Y2Ge3O9 [P6_3/mcm], (10-10) surface plane | r2SCAN | E_vac − E_VBM 7.31 eV
BeZn3S4 [R3m], (11-20) surface plane | r2SCAN | E_vac − E_VBM 6.38 eV
TaNaS2 [P6_3/mmc], (0001) surface plane | r2SCAN | E_vac − E_VBM 2.04 eV
Mg2Na3F7 [I4/mmm], (001) surface plane | r2SCAN+rVV10 | E_vac − E_VBM 7.97 eV
FeSrNaF6 [P2_12_12_1], (120) surface plane | PBEsol | E_vac − E_VBM 6.29 eV
ThTl4Te4 [C2/m], (001) surface plane | r2SCAN | E_vac − E_VBM 4.59 eV
HfCaN2 [R-3m], (10-14) surface plane | r2SCAN | E_vac − E_VBM 3.41 eV
Sn2BF7 [Pnma], (001) surface plane | r2SCAN+rVV10 | E_vac − E_VBM 6.93 eV
calcium gallate (CaGa2O4) [Pna2_1], (110) surface plane | r2SCAN | E_vac − E_VBM 6.08 eV
ZrSr2O4 [Pbam], (111) surface plane | r2SCAN | E_vac − E_VBM 4.30 eV
Ti2CaSrO6 [Pmc2_1], (010) surface plane | r2SCAN | E_vac − E_VBM 6.15 eV
BaMnAs2O8 [C2/m], (11-2) surface plane | r2SCAN+U | E_vac − E_VBM 7.69 eV
Ag2GeSe2S [Cmc21], (100) surface | r2SCAN | E_vac − E_VBM 5.63 eV
PtK2As2 [Cmcm], (110) surface plane | r2SCAN | E_vac − E_VBM 1.58 eV
γ-sodium molybdate, (010) surface plane | r2SCAN | E_vac − E_VBM 7.29 eV
IrAsSe [P2_13], (100) surface plane | r2SCAN | E_vac − E_VBM 5.18 eV
CuPbO2 [Imma], (121) surface plane | r2SCAN | E_vac − E_VBM 5.30 eV
ordered NaBr0.5Cl0.5 [R-3m], (10-14) surface plane | r2SCAN | E_vac − E_VBM 6.49 eV
LiNbO3 [Pnma], (011) surface | r2SCAN | E_vac − E_VBM 7.83 eV
Rb2SnSi3O9 [P63/m], (10-10) surface | r2SCAN | E_vac − E_VBM 6.28 eV
HgAgF4 [I4/mcm], (100) surface plane | r2SCAN | E_vac − E_VBM 7.67 eV
La3AsN2 [Pmmn], (001) surface plane | r2SCAN | E_vac − E_VBM 2.42 eV
Ca2Se3O8 [P-1], (010) surface plane | r2SCAN | E_vac − E_VBM 6.72 eV
calcium tungstate (CaWO4) [P2/c], (010) surface plane | r2SCAN | E_vac − E_VBM 7.73 eV
MnCu2Te2 [F-43m], (100) surface plane | r2SCAN | E_vac − E_VBM 4.74 eV
Cd2Cu3O5 [Cmmm], (001) surface plane | r2SCAN | E_vac − E_VBM 4.29 eV
Ba2LuCuO4 [P4/mmm], (110) surface | r2SCAN | E_vac − E_VBM 4.39 eV
calcite-type FeBO3 [R-3c], (10-14) surface | r2SCAN+U+rVV10 | E_vac − E_VBM 7.29 eV
delafossite CuLaO2, (01-12) surface plane | r2SCAN | E_vac − E_VBM 4.11 eV
2H-CoCuO2, (10-10) surface plane, spin-unpolarized | r2SCAN+U+rVV10 | E_vac − E_VBM 5.11 eV
Sn4AuRb3 [Pmmn], (110) surface plane | r2SCAN | E_vac − E_VBM 2.34 eV
KSbP2Se6 [P2_1], (10-1) surface plane | r2SCAN+rVV10 | E_vac − E_VBM 5.80 eV